First-principles data

1. triclinic CuAg3Si2Se6 [P1, No. 1], at 0.5 GPa: r2SCAN atomic volume 23.4 A^3/atom
2. rhombohedral ZrTeHBr [R3m, No. 160]: BEEF-vdW (remark: without LO-TO splitting) top zone-centre optical mode 1017 1/cm
3. tetragonal ordered Sr0.5Ca0.5Te3 [P-4, No. 81]: r2SCAN formation energy from the elements -0.85 eV per atom
4. Mg2Pb3 [R-3m], +1.2% shear strain between [0001] and [11-20]: rVV10 D(E) averaged from about 0.2 eV below to about 0.2 eV above E_F 0.506 states/eV per atom
5. Mo2RhAg [Pmmm], on the lattice of Mo2RhNi: HSE06 D(E) averaged from about 0.2 eV below to about 0.2 eV above E_F 0.544 states/eV per atom, ⟨v_F⟩ 5.155 10⁵ m/s
6. cubic Ba2TiSnO6 [Fm-3m, No. 225]: HSE06 (remark: without LO-TO splitting) top zone-centre optical mode 774 1/cm
7. monoclinic CaTi2S5 [C2, No. 5]: MACE-MPA-0 (machine-learned potential) (remark: without LO-TO splitting) top zone-centre optical mode 441 1/cm
8. monoclinic Pt2Si2S5O [Cm, No. 8]: r2SCAN+rVV10 (remark: doubtful: the cell and its end members may not have kept one structure) ΔE_mix vs. C2/m PtSiS3 and C2/m PtSiO3 2.800 meV/atom
9. rhombohedral ZnAg [R-3m, No. 166]: LDA D(E) averaged from about 0.2 eV below to about 0.2 eV above E_F 0.275 states/eV per atom, ⟨v_F⟩ 11.93 10⁵ m/s, isotropically averaged Drude plasma energy 8.872 eV, unscreened plasma energy in the basal plane 8.579 eV, intraband plasma energy for polarisation parallel to the c axis 9.430 eV, bulk resistivity × MFP, directional mean 8.577 10⁻¹⁶ Ω m²
10. monoclinic Nb2TaVC2 [Cm, No. 8]: PET-OMat-S (machine-learned potential) atomic volume 13.4 A^3/atom
11. orthorhombic RbKAu2SeS [Amm2, No. 38], +1% biaxial strain in the (001) plane: r2SCAN lowest zone-centre optic mode frequency (negative when imaginary) 24.82 1/cm, mean electronic dielectric constant ε_∞ 4.298, long-wavelength index of refraction (isotropic average) 2.073
12. rhombohedral GeSnSeTe [R-3m, No. 166]: PBEsol bulk elastic modulus 56 GPa
13. La2YAlO6 [R-3]: PBEsol elastic constant C13 91.12 GPa, elastic constant C33 252.3 GPa, elastic constant C44 37.75 GPa, Poisson's ratio (Hill) 0.354, longitudinal sound velocity v_l (polycrystalline) 5.929 km s⁻¹, isotropic aggregate V_S 2.821 km s⁻¹
14. trigonal Hf3TiSe5Te3 [P3m1, No. 156], at 2 GPa: HISS calculated band-gap energy 0.00 eV
15. orthorhombic TaIr5 [Cmmm, No. 65], -0.75% biaxial strain in the (001) plane: r2SCAN+rVV10+SOC D(E) averaged from about 0.2 eV below to about 0.2 eV above E_F 0.549 states/eV per atom, energy relative to the unstrained structure 3.380 meV/atom, average in-plane normal stress (+ tensile, − compressive) -4.941 GPa
16. Ca2BN2H [R-3m]: PBEsol elastic constant C33 64.37 GPa, elastic constant C44 14.46 GPa, Poisson's ratio (Hill) 0.338, longitudinal sound velocity v_l (polycrystalline) 5.834 km s⁻¹, isotropic aggregate V_S 2.888 km s⁻¹, Debye temperature Θ_D from the average sound velocity 389.5 K